DFT results

Cd₆SSeTe₄ in #156 / DFT-LDA / DOS near EF (about ±0.4 eV) 0.355 states/eV per atom